{"compound": "F at O's lattice site in an m-ZrO2(010) stack between TiN(001) electrodes", "system": "distance to the outermost electrode plane 2.0 Å, interface 1, neighbours: 1 Ti, 2 Zr, sheet density 9.2×10¹³ cm⁻²", "method": "PBEsol", "remark": "one site in one model; not checked against measurements", "E_form (EF = electrode Fermi level, μ referenced to molecular F2 and O2) [eV]": 0.52}
{"compound": "substitutional La at the Al site in an amorphous Al2O3 stack between TiN(001) electrodes with 5.2 extra O/nm²", "system": "in the a-Al2O3 dielectric, 8.9 Å from the terminating plane of the electrode at interface 2, first shell of 4 O, density per area 8.6×10¹³ cm⁻²", "method": "LAK", "remark": "one site in one model; includes another atom's leaving its site; includes a wider rearrangement of the stack; not checked against measurements", "formation energy at the electrode's Fermi level (against double hcp La and fcc Al) [eV]": -0.59}
{"compound": "Al on Mo's site in a stack of amorphous Al2O3 between Mo(110) electrodes", "system": "electrode termination layer at interface 1, bonded to 3 Al and 10 Mo atoms, sheet density 8.9×10¹³/cm²", "method": "HSE06", "remark": "one site in one model; a hybrid's energy for a metal is a doubtful reference; not checked against measurements", "formation energy at the electrode's Fermi level (against fcc Al and bcc Mo) [eV]": -0.69}
{"compound": "vacancy on an N site in a TaN(001)/a-HfO2/TaN(001) stack enriched by 4.8 O atoms per square nanometre", "system": "N = 8.0×10¹³ cm⁻², inside the electrode at 4.4 Å from interface 1, first shell of 6 Ta", "method": "HSE06", "remark": "one site in one model; not checked against measurements", "E_form (EF = electrode Fermi level, μ referenced to molecular N2) [eV]": 0.57}
{"compound": "V_O defect in a stack of a-Ta2O5 sandwiched between TiN(001) electrodes, with added O at an areal density of 5.2 nm⁻²", "system": "in the a-Ta2O5 dielectric, 10.5 Å from the terminating plane of the electrode at interface 1, first shell of 2 Ta, density per area 8.6×10¹³ cm⁻²", "method": "HSE06", "remark": "one site in one model; a lone defect's would differ; not checked against measurements", "E_form (EF = electrode Fermi level, μ referenced to molecular O2) [eV]": 4.09, "gettering energy of this site's O into the electrode on an inner N site, the N moving towards the interface or into it (negative if exothermic) [eV]": 4.32, "E_scav(O), this site → pre-existing V_N in the electrode (negative = exothermic) [eV]": -0.18, "interface segregation energy of O from this site, nearer interface (negative if favourable) [eV]": 3.01}
{"compound": "Al replacing Hf in amorphous HfO2 between platinum (111) electrodes", "system": "in the a-HfO2 dielectric, 9.0 Å from the terminating plane of the electrode at interface 2, first shell of 7 O, density per area 9.9×10¹³ cm⁻²", "method": "LAK", "remark": "one site in one model; the defect moves or rebonds away from this site; includes a wider rearrangement of the stack; run without spin; not checked against measurements", "defect formation energy with EF at the electrode's Fermi level, referenced to bulk fcc Al and hcp Hf [eV]": 4.16}
{"compound": "interstitial F in a stack of amorphous HfO2 between W(110) electrodes with 6.2 more O per nm²", "system": "2.2 Å from the electrode's outer plane at interface 1, 8.8×10¹³ per cm²", "method": "LAK", "remark": "one site in one model; not checked against measurements", "E_form (EF = electrode Fermi level, μ referenced to molecular F2) [eV]": -4.19}
{"compound": "Ti vacancy in a stack of monoclinic HfO2(010) between TiN(001) electrodes", "system": "electrode termination layer at interface 1, bonded to 5 N and 1 O atoms, sheet density 9.4×10¹³/cm²", "method": "LAK", "remark": "one site in one model; not checked against measurements", "formation energy at the electrode's Fermi level (against hcp Ti) [eV]": 3.71}
{"compound": "interstitial O in a stack of monoclinic HfO2(010) between Mo(110) electrodes with 5.6 more O per nm²", "system": "interface 2, 1.5 Å from the electrode's surface plane, 9.4×10¹³ /cm²", "method": "PBEsol", "remark": "one site in one model; not checked against measurements", "E_form (EF = electrode Fermi level, μ referenced to molecular O2) [eV]": -3.92}
{"compound": "interstitial O in a stack of amorphous Al2O3 between Pt(111) electrodes", "system": "1.2 Å from the electrode's outer plane at interface 1, 9.9×10¹³ per cm²", "method": "LAK", "remark": "one site in one model; run without spin; not checked against measurements", "E_form (EF = electrode Fermi level, μ referenced to molecular O2) [eV]": -0.92}
{"compound": "N vacancy in a stack of orthorhombic Hf0.5Zr0.5O2 between TiN(111) electrodes with 5.6 more O per nm²", "system": "N = 6.3×10¹³ cm⁻², inside the electrode at 1.1 Å from interface 1, first shell of 6 Ti", "method": "LAK", "remark": "one site in one model; not checked against measurements", "E_form (EF = electrode Fermi level, μ referenced to molecular N2) [eV]": 3.27}
{"compound": "La_Si in the W(110)/a-SiO2/W(110) stack with 1.8 excess O per nm²", "system": "in the a-SiO2 dielectric, 9.5 Å from the terminating plane of the electrode at interface 1, first shell of 4 O, density per area 8.8×10¹³ cm⁻²", "method": "r2SCAN", "remark": "one site in one model; a lone defect's would differ; not checked against measurements", "formation energy at the electrode's Fermi level (against double hcp La and Si) [eV]": 0.30}
{"compound": "Mo on Si's site in a stack of amorphous SiO2 between Mo(110) electrodes with 1.8 more O per nm²", "system": "2.4 Å from the electrode's outer plane at interface 1, at a site bonded to 4 O, 8.9×10¹³ per cm²", "method": "PBEsol", "remark": "one site in one model; includes another atom's leaving its site; includes a wider rearrangement of the stack; not checked against measurements", "formation energy at the electrode's Fermi level (against bcc Mo and Si) [eV]": 2.11}
{"compound": "H in place of O in a stack of (001) monoclinic HfO2 between (001) Ti3AlC electrodes", "system": "N = 7.5×10¹³ cm⁻², m-HfO2 site coordinated to 3 Hf, 8.7 Å from the electrode's outermost plane at interface 1", "method": "HSE06", "remark": "one site in one model; run without spin; not checked against measurements", "E_form (EF = electrode Fermi level, μ referenced to molecular H2 and O2) [eV]": 5.83}
{"compound": "O vacancy in a stack of orthorhombic Hf0.5Zr0.5O2 between W(001) electrodes", "system": "distance to the outermost electrode plane 1.9 Å, interface 2, neighbours: 1 W, 2 Zr, sheet density 7.5×10¹³ cm⁻²", "method": "r2SCAN", "remark": "one site in one model; not checked against measurements", "E_form (EF = electrode Fermi level, μ referenced to molecular O2) [eV]": 5.50, "scavenging energy for moving this site's O to an interstitial site inside the electrode (negative = favourable) [eV]": 5.11, "interface segregation energy of O from this site, nearer interface (negative if favourable) [eV]": 0.51}
{"compound": "substitutional La at the Si site in an amorphous SiO2 stack between TiN(001) electrodes with 1.7 extra O/nm²", "system": "distance to the outermost electrode plane 2.9 Å, interface 1, neighbours: 1 N, 3 O, sheet density 8.6×10¹³ cm⁻²", "method": "HSE06", "remark": "one site in one model; the defect moves or rebonds away from this site; a hybrid's energy for a metal is a doubtful reference; not checked against measurements", "formation energy at the electrode's Fermi level (against double hcp La and Si) [eV]": -1.84}
{"compound": "La on Ru's site in a stack of amorphous HfO2 between Ru(0001) electrodes", "system": "distance to the outermost electrode plane 1.0 Å, interface 1, neighbours: 1 Hf, 9 Ru, sheet density 10.5×10¹³ cm⁻²", "method": "HSE06", "remark": "one site in one model; the defect moves or rebonds away from this site; run without spin; a hybrid's energy for a metal is a doubtful reference; not checked against measurements", "ΔEf at the electrode Fermi energy (reference states: dhcp-La, hcp-Ru) [eV]": -0.04}
{"compound": "La_Si in the Ru(0001)/a-SiO2/Ru(0001) stack with 1.1 excess O per nm²", "system": "2.8 Å off the electrode's outermost plane at interface 1, site: 4 O, 10.5×10¹³ per cm²", "method": "HSE06", "remark": "one site in one model; includes another atom's leaving its site; run without spin; a hybrid's energy for a metal is a doubtful reference; not checked against measurements", "formation energy at the electrode's Fermi level (against double hcp La and Si) [eV]": -1.84}
{"compound": "an O vacancy in a stack of amorphous Al2O3 between TaN(001) electrodes", "system": "7.1 Å from the electrode's outer plane at interface 1, in the amorphous Al2O3, at a site bonded to 3 Al, 8.0×10¹³ per cm²", "method": "LAK", "remark": "one site in one model; not checked against measurements", "E_form (EF = electrode Fermi level, μ referenced to molecular O2) [eV]": 6.72, "interface segregation energy of O from this site, nearer interface (negative if favourable) [eV]": 1.32}